| Compound | Case | Functional | Remark | Result |
|---|---|---|---|---|
| gas-phase reaction cymene → cyclo[C(C(CH2)(CH3))CHCHC(CH3)CHCH] + H2 | cymene: p-cymene | ωB97M(2)//PBE0-D3(BJ) | not checked against measurements | heat of reaction, ΔH, at 298 K 120.6 kJ/mol |
| RhSi(011) surface reaction SiH3OC(CH3)(CHC(CH3)(O)) → SiH2OC(CH3)(CHC(CH3)(O)) + H (all species adsorbed, Si termination, MnP prototype, axes b < a < c) | - | optB88-vdW//rev-vdW-DF2 | the same calculation in rev-vdW-DF2 missed its lab check; the saddle is mainly another motion than the bond's breaking | apparent activation energy relative to the gas-phase reactant -2.02 eV |